Computed values

When FePd2Ga [P4/mmm] is calculated with MS-PBEl (remark: doubtful: it includes the strain energy of another functional's geometry), the ΔHf is -0.39 eV per atom.
We ran DFT-r2SCAN on Ta2CrGe3C6 [P3m1] (on the lattice of Ta2TiGe3C6) and found that its stiffness matrix element C13 is 80.19 GPa, its stiffness matrix element C33 is 322.2 GPa, its stiffness matrix element C44 is 62.93 GPa, its largest on-site spin moment is 2.197 μ_B, its Poisson's ratio νH in the Hill approximation is 0.262 and its polycrystalline P-wave velocity is 6.227 km s⁻¹.
When AlAsSiS [P3m1] is calculated with HSE06+BSE, the R at 589 nm is 26.71 % and the real refractive index (589 nm) is 3.139.
We ran vdW-DF2 on Hf4SnBN4 [I4/m] and found that its D(E) averaged from about 0.2 eV below to about 0.2 eV above EF is 0.290 states/eV per atom.
We ran BLYP on ordered FeIn0.2Al0.8 [P4/mmm] and found that its magnetic moment is 0.50 μ_B/atom.
We ran DFT-PBEsol on WNi4Al3 [I4/mmm] (+1% uniaxial strain parallel to [001]) and found that its D(E) averaged from about 0.2 eV below to about 0.2 eV above EF is 0.546 states/eV per atom, its energy relative to the unstrained structure is 0.530 meV/atom and its σ (uniaxial, tension positive) is 1.176 GPa.
When BiInSb2Te6 [Imm2] ([001]–[010] shear strain: +1.2%) is calculated with DFT-r2SCAN, the ⟨dNN⟩ is 3.097 angstrom, the minimum first-shell distance around In is 3.164 angstrom and the largest In–ligand distance in the first coordination shell is 3.220 angstrom.
We ran DFT-PBEsol on MgPbSSe [R3m] (+2.4% uniaxial strain parallel to [0001]) (remark: without LO-TO splitting) and found that its highest Γ-point phonon frequency is 231 cm⁻¹.
When Ba3SrNb2O9 [P-3m1] (-1.2% uniaxial strain parallel to [11-20]) is calculated with B3PW91, the computed band gap is 4.79 eV.
We ran DFT-r2SCAN on CuSiF6 [R-3] and found that its cell volume per atom is 10.8 Å^3/atom.
When Au6NiBi [P4/mmm] is calculated with DFT-PBEsol, the D_calc is 17.06 g/cm^3, the ⟨dNN⟩ is 2.810 angstrom, the a-axis length is 4.186 angstrom, the c-axis length is 8.052 angstrom and the mean Au-site bond distance (CN = 12) is 2.925 angstrom.
When MgMn2HfO6 [R3] is calculated with DFT-PBEsol, the largest on-site spin moment is 3.912 μ_B.
We ran vdW-DF-C09 on Rh5PtAl6 [Cmmm] and found that its ΔHf is -1.05 eV per atom.
Measurements on FeB (FeB type, Pnma) find a saturation moment per atom of 0.56 μB (bulk magnetic measurements). We ran MS1 on FeB [Pnma] (spins up-up-down-down) and found that its magnetic moment is 0.00 μ_B/atom.
When SrMg2Te3 [P-3m1] is calculated with LDA (VWN), the harmonic mean of the directional hole effective masses is 0.272 m_0.
We ran MS2 on ordered PdSe0.5S1.5 [P21] (remark: doubtful: it includes the strain energy of another functional's geometry) and found that its ΔHf is -0.27 eV per atom.